C2H4N2S2 in P2_1/c, under 3 GPa pressure
functional: rVV10
lowest zone-center optical phonon frequency (negative if imaginary): 82.64 cm^-1

Sn4SO7 in R3, +3% shear strain between [0001] and [1-100]
functional: PBEsol
ΔE vs. the undeformed cell: 2.514 meV atom⁻¹
stress in shear: 2.205 GPa

C7F5N in Pc
functional: rVV10
calculated direct band gap: 3.558 eV

AgAuGa2Se4 in I-4, +1.5% axial strain in the [100] direction
functional: HSE06
calculated direct band gap: 0.804 eV
ΔE vs. the undeformed cell: 0.662 meV atom⁻¹
uniaxial stress (tension positive): 0.590 GPa

calcium digermanide in P4_2/mnm
functional: r2SCAN
E_form: 0.05 eV per atom

Nb2CrMn3Ru6 in C2/m
functional: HSE06
remark: doubtful: it includes the strain energy of another functional's geometry
E_form: -0.21 eV per atom

SnMgSSe, sheet, +2.25% biaxial strain in its plane
functional: vdW-DF-cx
harmonic mean of the directional hole effective masses: 1.287 m₀
ΔE vs. the undeformed cell: 10.18 meV atom⁻¹
mean in-plane stress (σ_xx + σ_yy)/2 (negative in compression): 1.983 N/m

C2H4N2Te2 in P2_1/c
functional: r²SCAN+D3(BJ)
effective mass of electrons: 1.05 m₀

Ag3InSn2 in P6/mmm
functional: MACE-MPA-0 (machine-learned potential)
lowest zone-center optical phonon frequency (negative if imaginary): -27.39 cm^-1

AgCoNi2 in Imm2
functional: PBEsol
DOS near E_F (about ±0.2 eV): 1.285 states/eV per atom
average electron speed at the Fermi level: 2.094 10⁵ m/s
spin polarization P close to the Fermi level: -74.61 %
maximum site-projected spin moment: 1.721 μB

Ti4FeRh in P4/mmm, [110] axis strained by -1.5%, remaining dimensions unchanged
functional: r2SCAN
mean nearest-neighbour (NN) spacing: 2.594 Å
min. Rh–1NN distance: 2.638 Å
longest Rh bond length in the first coordination shell: 2.664 Å

ordered Ba0.5Sr0.5MgAg in Cmcm
functional: PBEsol
E_form: -0.20 eV per atom